Simulation summary

1. NbW8(5-4-13) surface (No. 148): r2SCAN meta-GGA surface formation energy 3.63 J m-2
2. VZn6(11-20) surface (No. 148): r2SCAN+rVV10 surface formation energy 1.24 J m-2
3. ordered Mg0.5Hg0.25Zn0.25S(102) surface (No. 121): r2SCAN meta-GGA surface formation energy 0.53 J m-2
4. ScInO3 (R-3), (10-14) surface: r2SCAN meta-GGA surface formation energy 1.48 J m-2
5. LiCa4B3N6(111) surface (No. 229): r2SCAN meta-GGA (remark: perhaps lowered by a distortion) surface formation energy 1.41 J m-2
6. AgCuAl2Te4 (I-4), (110) surface: r2SCAN meta-GGA surface formation energy 0.35 J m-2
7. Ru2IrO6(01-11) surface (No. 150): r2SCAN meta-GGA surface formation energy 1.55 J m-2
8. RuGa15Bi8P8(100) surface (No. 5): r2SCAN+rVV10 surface formation energy 0.77 J m-2
9. Pr2ZnBi4(111) surface (No. 115): r2SCAN+rVV10 surface formation energy 0.83 J m-2
10. Ca5Bi3O(100) surface (No. 140): r2SCAN meta-GGA surface formation energy 0.59 J m-2
11. α-MgPd3(114) surface: r2SCAN meta-GGA surface formation energy 1.38 J m-2
12. Sc3Ge2(111) surface (No. 127): r2SCAN meta-GGA surface formation energy 1.39 J m-2
13. C6O3N6(11-1) surface (No. 4): r2SCAN+rVV10 surface formation energy 0.15 J m-2
14. Sr2AgScO4 (P4/mmm), (101) surface: r2SCAN meta-GGA surface formation energy 0.85 J m-2
15. Fe3Ni4Al (I4/mmm), (001) surface: r2SCAN meta-GGA surface formation energy 2.40 J m-2
16. KSH (potassium bisulfide) (No. 11), (111) surface plane: r2SCAN+rVV10 surface formation energy 0.26 J m-2
17. ordered Ag2Mg0.125Zn0.875SiSe4(100) surface (No. 82): r2SCAN meta-GGA surface formation energy 0.74 J m-2
18. HfCuGa(20-23) surface (No. 194): r2SCAN meta-GGA surface formation energy 1.89 J m-2
19. Sc3Ni2Al4 (Cmcm), (310) surface: r2SCAN meta-GGA surface formation energy 1.60 J m-2
20. Fe6Ge5(100) surface (No. 12): r2SCAN meta-GGA (remark: perhaps lowered by a distortion) surface formation energy 1.24 J m-2
21. NiZr2S4(201) surface (No. 8), spin-paired calculation: r2SCAN meta-GGA (remark: may be polar) surface formation energy 0.48 J m-2
22. KBi5Nb4O18(151) surface (No. 8): r2SCAN meta-GGA surface formation energy 0.83 J m-2
23. Mn2TiO4 (manganese orthotitanate) (No. 95), (001) surface plane: r2SCAN+U surface formation energy 1.08 J m-2
24. CaCr4C4(120) surface (No. 87): r2SCAN meta-GGA surface formation energy 1.83 J m-2